Computed values

bare α-Al2O3(0001), reaction Al* + TiF4(g) → [1 Ti in Al's place, with 1 F adsorbed]* + AlF3(g) at a top Al atom (originally bonded to 3 O), 1.37 nm² cell / HSE06-D3(BJ)//r²SCAN+rVV10 (remark: not checked against measurements) / reaction energy of the conversion -0.69 eV